Calculations on an O atom (bonded to 1 Ga and 2 Zn; to 1 Ga and 3 Zn without the defect; 3.54 Å from the defect) at an O vacancy (charge +2; the missing O was bonded to 4 Zn; nearest metals Zn at 1.6 Å, Zn at 1.9 Å, Zn at 2.2 Å, Zn at 2.5 Å and Zn at 3.1 Å) in a-GaZnO (Ga:Zn = 1:5) with DFT (r2SCAN) (remark: not checked against measurements; a learned potential made the glass; includes a lasting rearrangement of the glass; without the cell's charged background, about 0.2 eV higher per unit of positive charge; with the core hole its sign may differ) yield an O 1s binding energy shift in the initial-state approximation, relative to the O mean in the pristine film of -0.18 eV and an initial-state contribution to the O 1s binding energy shift, referenced to the same atom with no defect present of -0.52 eV.